r2SCAN predicts that Al4AuPt (space group P4/mmm) has an rms Fermi velocity √⟨v_F²⟩ of 1.09 ×10⁶ m/s, an electron–phonon coupling-weighted log-average phonon energy ħω_log of 18 meV, a λ-weighted rms phonon frequency √⟨ω²⟩ of 26 meV, a λ⟨(ħω)²⟩ of 260 meV², a phonon energy at 50% of the integrated e-ph coupling strength λ of 27 meV and an energy of the highest-frequency phonon mode of 44 meV. r2SCAN+U predicts that BaVSi2O7 (space group I4/m) (remark: without LO-TO splitting) has a maximum zone-center phonon frequency (no LO-TO splitting) of 1120 1/cm. r2SCAN+SOC gives ordered CdTe0.8Se0.2 (space group P3m1) (remark: The undoped crystal's own electrons and holes change the coefficient by 10 μV/K or more up to 10¹⁹ per cm³ at 900 K, and the second set's often at heavier doping and lower temperature too. Those values hang on the gap, and on giving electrons and holes the same relaxation time. r2SCAN usually makes a gap too narrow. HSE06 gives these bands a gap of 0.89 eV) an intrinsic electrical conductivity in the a direction divided by the relaxation time at room temperature of 1.7e-05 ×10¹⁸ per Ω m s, an intrinsic electrical conductivity in the a direction divided by the relaxation time at 600 K of 0.0098 ×10¹⁸ per Ω m s and an intrinsic electrical conductivity in the a direction divided by the relaxation time at 900 K of 0.11 ×10¹⁸ per Ω m s. r2SCAN and r2SCAN+rVV10 predicts that silver tricyanomethanide (space group Ima2) (remark: signs depend on the cell's orientation) has an ionic contribution to the clamped EO tensor element r23 of 4.36 pm/V, an ionic contribution to the clamped EO tensor element r33 of -2.97 pm/V, an ionic contribution to the clamped EO tensor element r13 of 1.96 pm/V, an ionic contribution to the clamped EO tensor element r42 of 2.70 pm/V and an ionic contribution to the clamped EO tensor element r51 of 0.44 pm/V. r2SCAN+U predicts that TiVF6 (space group R-3) (at 300 K) has a lattice thermal conductivity κ_L of 6.4 W/mK, a k_L (no isotope scattering) of 6.4 W/mK, a lattice thermal conductivity of a polycrystal with 100 nm grains of 5.5 W/mK, a lattice contribution to the thermal diffusivity of 2.6 mm²/s, a volumetric heat capacity at constant volume of 2.47 MJ/(m³ K) and an anharmonic phonon line width in % of frequency (heat-capacity-weighted average) of 2.1. r2SCAN gives Fe2Sc2Zr3 (space group C2/m) an average phonon frequency of the Sc atoms of 171 1/cm, an average phonon frequency of the Zr atoms of 140 1/cm and an average phonon frequency of the Fe atoms of 163 1/cm. r2SCAN and PBEsol predicts that GdLu3S6 (space group P21/m) has a position of the strongest infrared absorption band of 186 1/cm, an intensity of the strongest infrared line of 1286 km/mol, a total infrared intensity of 4675 km/mol and a frequency of the highest polar LO mode of 355 1/cm. r2SCAN+rVV10 gives InSbSe (space group Pm) (at 300 K) a median heat-carrier speed in the least thermally conductive direction of 0.76 km/s and a median τ_ph (heat carriers, lowest-κ direction) of 37 ps.